Simulation summary

CrPt6In [P4/mmm] by PBEsol (remark: doubtful) -> MAE per atom (> 0 for easy axis) -0.017 meV atom⁻¹, E_MCA/V (easy axis positive) -0.185 MJ/m³
MnPt2Al4 [R-3m] by PBEsol (remark: doubtful) -> MAE per atom (> 0 for easy axis) -0.265 meV atom⁻¹, E_MCA/V (easy axis positive) -2.868 MJ/m³
Fe7InN2 [P4/mmm] by PBEsol (remark: doubtful) -> MAE per atom (> 0 for easy axis) 0.026 meV atom⁻¹, E_MCA/V (easy axis positive) 0.390 MJ/m³
MnCoZn2 [I4/mmm], pressurized to 9 GPa by PBEsol (remark: doubtful) -> MAE per atom (> 0 for easy axis) 0.092 meV atom⁻¹
NbCoSe2 [P-4m2], biaxial ε_∥ = +1.2%, (001) plane by rVV10 (remark: doubtful) -> MAE per atom (> 0 for easy axis) -0.044 meV atom⁻¹
FeIr4In3 [P4/mmm], +2.4% biaxial (001) strain at constant perpendicular cell length by PBEsol (remark: doubtful) -> MAE per atom (> 0 for easy axis) 0.255 meV atom⁻¹, E_MCA/V (easy axis positive) 2.471 MJ/m³
Mn3Si (trimanganese silicide) [P63/mmc], lattice fixed to that of Mn3Ge by LDA (remark: doubtful) -> MAE per atom (> 0 for easy axis) -0.085 meV atom⁻¹, E_MCA/V (easy axis positive) -1.234 MJ/m³, element-resolved orbital moment for the most magnetic element 0.010 μB
Fe2Sb3 [R-3c], +1.5% biaxial strain in the (0001) plane, other dimensions held by rVV10 (remark: doubtful: the run may have ended in a false, metastable or unconverged electronic or spin state) -> MAE per atom (> 0 for easy axis) 0.066 meV atom⁻¹, E_MCA/V (easy axis positive) 0.506 MJ/m³
NbRuCoAl [Pmmm] by PBEsol -> MAE per atom (> 0 for easy axis) 0.018 meV atom⁻¹, E_MCA/V (easy axis positive) 0.217 MJ/m³, element-resolved orbital moment for the most magnetic element 0.028 μB, Poisson's ratio ν_H in the Hill approximation 0.328, polycrystalline longitudinal sound velocity 6.242 km s⁻¹, S-wave velocity of the polycrystalline material 3.161 km s⁻¹
MnTiF6 (manganese fluorotitanate) [Fm-3m] by PBEsol -> MAE per atom (> 0 for easy axis) 0.000 meV atom⁻¹, E_MCA/V (easy axis positive) 0.000 MJ/m³, Poisson's ratio ν_H in the Hill approximation 0.336, polycrystalline longitudinal sound velocity 6.486 km s⁻¹, S-wave velocity of the polycrystalline material 3.223 km s⁻¹, elastic Debye temperature θ_D 432.5 K
FeCo2PtN [P4/mmm], +2% biaxial strain in the (001) plane, other dimensions held by PBEsol (remark: doubtful) -> MAE per atom (> 0 for easy axis) -0.063 meV atom⁻¹, E_MCA/V (easy axis positive) -0.912 MJ/m³
In2MnZnF6 [Fm-3m] by PBEsol -> MAE per atom (> 0 for easy axis) 0.000 meV atom⁻¹, E_MCA/V (easy axis positive) 0.000 MJ/m³, element-resolved orbital moment for the most magnetic element 0.000 μB, Poisson's ratio ν_H in the Hill approximation 0.362, polycrystalline longitudinal sound velocity 4.589 km s⁻¹, S-wave velocity of the polycrystalline material 2.135 km s⁻¹
CoRu2Au [P4/mmm] by WC (remark: doubtful) -> MAE per atom (> 0 for easy axis) -0.023 meV atom⁻¹
FePt2Co [Pmmm] by PBEsol (remark: doubtful) -> MAE per atom (> 0 for easy axis) -0.482 meV atom⁻¹, E_MCA/V (easy axis positive) -5.855 MJ/m³
MnRu3Al2 [P4/mmm] by N12 (remark: not the ground state; doubtful) -> MAE per atom (> 0 for easy axis) -0.001 meV atom⁻¹, E_MCA/V (easy axis positive) -0.013 MJ/m³
MnFeHfGe2 [I-4m2] by PBEsol (remark: doubtful) -> MAE per atom (> 0 for easy axis) -0.017 meV atom⁻¹, E_MCA/V (easy axis positive) -0.191 MJ/m³